First-principles data

cubic VAu3Te4 (P-43m) by HSE06 => computed smallest direct gap 1.236 eV
rhombohedral TaVC (R3m) by HSE06 => minimum optical phonon frequency ω_min at the Γ point (imaginary modes negative) 184.9 cm-1
tetragonal MgLa3N (P4/mmm), with the lattice vectors of La3ZnN by PBEsol => ρ(300 K) 31.0 μΩ·cm
orthorhombic CdCs2Te2 (Ibam), with the lattice vectors of Fr2CdTe2 by r2SCAN => mean distance to the closest neighbouring atom 3.306 Å, ⟨dNN⟩ (Cs site, 8-fold coordination) 4.005 Å
tetragonal Al2InP3 (I-4m2), at a pressure of 8 GPa by PBEsol => mean atomic volume 20.2 A^3/atom
monoclinic AlCl2I (C2/m), with the lattice vectors of GaCl2I by GW (G0W0 from PBE) => computed bandgap 6.26 eV
CsInBr3 (Imm2) by SevenNet-0 (machine-learned potential) => mean atomic volume 48.4 A^3/atom
orthorhombic Hg3Se2Te (Imm2) by rMGGAC (remark: doubtful: the gap is so narrow that the bands may be inverted) => orientationally averaged effective hole mass (harmonic average) 0.073 m_e